First-principles data

At the mTASK level, the thallium palladium fluoride TlPdF3 in Pm-3m shows a density of states N(E) averaged over approximately E_F ± 0.4 eV of 0.257 states/eV per atom.